Calculated properties

Mg and Si co-doped wurtzite AlN (4.17% and 4.17% of cation sites, respectively), zero external stress, random alloy modelled by one Al44Mg2Si2N48 SQS, no domain walls; PBEsol (remark: not checked against measurements); piezoelectric constant e33: 1.57 C/m²; piezoelectric constant e31: -0.63 C/m²; piezoelectric constant e15: -0.34 C/m²; piezoelectric constant e31,f of a clamped film: -1.11 C/m²
polar orthorhombic (Pca21) HfO2 with Y on 3.12% of the cation sites, Sc on 3.12% of the cation sites and compensating vacancies on 1.56% of the O sites, stress-free, one quasi-random Hf30YScO63 cell, single domain, axis 1 the long one and 3 along the polarization as counted from fluorite; HSE06 (remark: not checked against measurements); piezoelectric constant e33: -1.16 C/m²; piezoelectric constant e31: -1.63 C/m²; piezoelectric constant e32: -1.26 C/m²; piezoelectric constant e15: -0.26 C/m²; piezoelectric constant e24: 0.53 C/m²
polar orthorhombic (Pca21) Hf0.5Zr0.5O2 with Ti on 6.25% of the cation sites, ε_biax = -2%, (001) film, one Hf15Zr15Ti2O64 SQS, monodomain, axes: 1 long, 3 along P (P = 0 in fluorite); r2SCAN (remark: not checked against measurements); piezoelectric constant e33: -0.75 C/m²; piezoelectric constant e31: -1.43 C/m²; piezoelectric constant e32: -1.89 C/m²; piezoelectric constant e15: -0.18 C/m²; piezoelectric constant e24: 0.87 C/m²
wurtzite-type Al0.67Sc0.33N with yttrium substituted on 8.33% of the cation sites, (0001) film, εxx = εyy = 0%, single SQS cell (Al28Sc16Y4N48), single ferroelectric domain; LDA (remark: not checked against measurements); piezoelectric constant e33: 2.94 C/m²; piezoelectric constant e31: -0.82 C/m²; piezoelectric constant e15: -0.29 C/m²; piezoelectric constant e31,f of a clamped film: -3.16 C/m²
Hf0.5Zr0.5O2 (polar orthorhombic Pca2₁) doped with Ba on 3.12% of the cation sublattice and charge-balanced by vacancies on 1.56% of O sites, ε_biax = -2%, (001) film, one Zr16Hf15BaO63 SQS, monodomain, axes: 1 long, 3 along P (P = 0 in fluorite); PBEsol (remark: not checked against measurements; functionals disagree widely); piezoelectric constant e33: -0.91 C/m²
cation-codoped polar orthorhombic HfO2 containing Al (3.12% of cation sites) and Ta (3.12% of cation sites), unstressed, one Hf30AlTaO64 special quasi-random structure, single-domain, long axis labelled 1, positive 3 along the polarization relative to the fluorite parent phase; r2SCAN+rVV10 (remark: not checked against measurements); piezoelectric constant e33: -1.48 C/m²; piezoelectric constant e31: -1.97 C/m²; piezoelectric constant e32: -1.58 C/m²; piezoelectric constant e15: -0.32 C/m²; piezoelectric constant e24: 0.63 C/m²
wurtzite AlN with Ca on 8.33% of the cation sites and Zr on 8.33% of the cation sites, (0001) film at -3% biaxial strain, one quasi-random Al40Ca4Zr4N48 cell, single domain; PBEsol (remark: not checked against measurements); piezoelectric constant e33: 1.12 C/m²; piezoelectric constant e31: -0.79 C/m²; piezoelectric constant e15: -0.63 C/m²; piezoelectric constant e31,f of a clamped film: -1.19 C/m²
wurtzite-type GaN with yttrium substituted on 16.7% of the cation sites, (0001) film, εxx = εyy = -2%, single SQS cell (Ga40Y8N48), single ferroelectric domain; r2SCAN (remark: not checked against measurements); piezoelectric constant e33: 0.84 C/m²; piezoelectric constant e31: -0.67 C/m²; piezoelectric constant e15: -0.48 C/m²; piezoelectric constant e31,f of a clamped film: -0.99 C/m²
polar orthorhombic (Pca21) HfO2 with Zr on 25% of the cation sites, unstressed, one Hf24Zr8O64 special quasi-random structure, single-domain, long axis labelled 1, positive 3 along the polarization relative to the fluorite parent phase; r2SCAN+rVV10 (remark: not checked against measurements); piezoelectric constant e33: -1.46 C/m²; piezoelectric constant e31: -1.58 C/m²; piezoelectric constant e32: -1.54 C/m²; piezoelectric constant e15: -0.24 C/m²; piezoelectric constant e24: 0.66 C/m²
Ca and Ge co-doped wurtzite GaN (8.33% and 8.33% of cation sites, respectively), zero external stress, random alloy modelled by one Ga40Ca4Ge4N48 SQS, no domain walls; r2SCAN+rVV10 (remark: not checked against measurements); piezoelectric constant e33: 0.81 C/m²; piezoelectric constant e31: -0.41 C/m²; piezoelectric constant e15: -0.34 C/m²; piezoelectric constant e31,f of a clamped film: -0.66 C/m²
wurtzite-type Al0.75Sc0.25N substituted with beryllium on 6.25% of the cation sites and compensating nitrogen vacancies on 2.08% of the nitrogen sites, zero external stress, random alloy modelled by one Al33Sc12Be3N47 SQS, no domain walls; HSE06 (remark: not checked against measurements); piezoelectric constant e33: 2.11 C/m²; piezoelectric constant e31: -0.58 C/m²; piezoelectric constant e15: -0.24 C/m²; piezoelectric constant e31,f of a clamped film: -1.63 C/m²
ZrO2 (polar orthorhombic Pca2₁) doped with Lu on 6.25% of the cation sublattice and charge-balanced by vacancies on 1.56% of O sites, ε_biax = -2%, (111) film, one Zr30Lu2O63 SQS, monodomain, axes: 1 long, 3 along P (P = 0 in fluorite); LDA (remark: not checked against measurements); piezoelectric constant e33: -2.19 C/m²; piezoelectric constant e31: -0.39 C/m²; piezoelectric constant e32: -1.84 C/m²; piezoelectric constant e15: -0.01 C/m²; piezoelectric constant e24: 0.83 C/m²